First-principles data

Q: What does DFT-r2SCAN give for CuYTe$_2$ (0001) [#156] (remark: may be polar)?
A: The surface energy γ is 0.28 J/m².